First-principles data

Formula & System & Method & Remark & Result \\
\hline
Cl-covered Si(001)-2×1, strained by −3.0% in its plane & reaction SiH4(g) + Cl* → H* + SiH3Cl(g) (exchange with a surface group; the two bonds swap partners) at a surface Si atom, 2.22 nm² cell & rev-vdW-DF2//r2SCAN+rVV10 & not checked against measurements & activation energy from the adsorbed state 1.59 eV; transition-state energy relative to the separated reactants 1.47 eV; ΔE‡_rev (adsorbed products) 1.17 eV \\
a-In–Ga–Zn–O with cation ratio In:Ga:Zn = 1:1:4 & Zn atom (bonded to 4 O; 3.76 Å from the defect) at an O vacancy holding two H (charge +2; as one H on metal and a hydroxyl; the missing O was bonded to 4 Zn; nearest metals Zn at 2.0 Å, Zn at 2.3 Å, Zn at 2.3 Å, Zn at 2.3 Å and Zn at 3.5 Å) & LAK on r2SCAN geometries & such values missed their lab check; a learned potential made the glass & ⁶⁷Zn C_Q -11.6 MHz \\